DFT results

Formula & Space group & Case & Functional & Remark & Result \\
\hline
Mo₂W₂S₅Te₃ & Pm, No. 6 & - & rVV10 & - & theoretical widest gap near the Fermi level 0.500 eV; theoretical gap between filled and empty levels 0.500 eV \\
Sn₂CuPdLa (010) & P2₁/m, No. 11 & 8.9 Å thin film & AM05 & - & work function 3.7 eV \\
BaRuV2O8 & P-3m1 & (10-10) surface, 14.3 Å film & MACE-MPA-0 (machine-learned potential) & - & surface energy 0.9 J/m2 \\
Ti₂Zr₂HfN₅ (110) & I4mm, No. 107 & 8.9 Å thin film & N12 & - & density of states within about 0.2 eV of the Fermi level 0.438 states/eV per atom \\
Sn₆Co₄Y (100) & I4̄2m, No. 121 & 9.9 Å thin film & PBEsol & - & density of states within about 0.2 eV of the Fermi level 0.733 states/eV per atom; spin polarisation near the Fermi level -21.67 %; largest spin moment on one atom 0.923 μB \\
1T-NbS2 & P-3m1 & Br substituting for S, 1 in 18 & r²SCAN+D3(BJ) & - & lattice constant a 3.391 Å; lattice constant c 5.951 Å; mean distance from the doped site to its 3 nearest neighbours 2.759 Å; change in volume per atom 2.512 % \\
TaFePb₂O₆ (100) & I4/m, No. 87 & 5.6 Å thin film & PBEsol & not the ground state & net moment 0.5 μB/atom \\
NiCoTi₂Si₂ (010) & Pmc2₁, No. 26 & 20.7 Å thin film & PBEsol & - & density of states within about 0.2 eV of the Fermi level 0.825 states/eV per atom \\